First-principles data

- ordered InP0.5As0.5 (space group P3m1), tellurium dopant on a phosphorus site (site 3 of 4), 1 in 12: optB88-vdW (remark: doubtful: it includes the strain energy of another functional's geometry) substitution energy 0.5 eV
- MnFePd3Ni3 (space group P4mm), copper dopant on a manganese site, 1 in 4: PET-OMat-S (machine-learned potential) substitution energy 0.6 eV
- TiTa5Al2C4 (space group P-3m1), zirconium dopant on a tantalum site (site 2 of 3), 1 in 20: MACE-MPA-0 (machine-learned potential) substitution energy -0.1 eV
- NbIrZn (space group P-62m), gallium dopant on a zinc site, 1 in 9: LDA (remark: doubtful: it includes the strain energy of another functional's geometry) substitution energy -0.7 eV
- CsBi2Br7 (space group P-1), Pb substituting for Bi (site 2 of 2), 1 in 8: LDA (remark: doubtful: it includes the strain energy of another functional's geometry) substitution energy 0.6 eV
- Ta2Mo2Se5Te3 (space group P3m1), phosphorus dopant on a tellurium site (site 1 of 3), 1 in 9: HSE06 (remark: doubtful: it includes the strain energy of another functional's geometry) substitution energy 0.5 eV
- Ti4SnSiN2 (space group P-6m2), carbon dopant on a nitrogen site, 1 in 8: HSE06 substitution energy 1.1 eV
- MoMnFeAl (space group P4mm), copper dopant on a manganese site, 1 in 8: HSE06 substitution energy -0.5 eV
- ZrCuAl2 (space group C2/m), Ta substituting for Zr (16-fold site), 1 in 9: AM05 (remark: doubtful: it includes the strain energy of another functional's geometry) substitution energy 0.8 eV
- 6R-TaS2 (space group R3m), Pt substituting for Ta (site 1 of 2), 1 in 8: SevenNet-0 (machine-learned potential) (remark: doubtful: it includes the strain energy of another functional's geometry) substitution energy 2.2 eV
- double perovskite strontium aluminum tantalate, mercury dopant on an aluminum site, 1 in 4: PBEsol (remark: doubtful: two programs disagree under PBEsol) substitution energy 10.3 eV
- 6R-tantalum diselenide (space group R3m), arsenic dopant on a selenium site (site 1 of 4), 1 in 16: HSE06+D3(BJ) substitution energy 1.1 eV
- LaCu3S3 (space group R-3), selenium dopant on a sulfur site, 1 in 12: LDA (remark: doubtful: it includes the strain energy of another functional's geometry) substitution energy 0.6 eV
- La2PtCu3Al4 (space group C222), mercury dopant on an aluminum site (site 2 of 3), 1 in 12: PBEsol substitution energy 0.5 eV
- SiGe (space group Cm), Mn substituting for Si (next to 3 Ge and 1 Si), 1 in 18: PBEsol substitution energy 2.1 eV
- Nb3GaC2 (space group P6_3/mmc), silicon dopant on a gallium site, 1 in 8: r2SCAN substitution energy 0.2 eV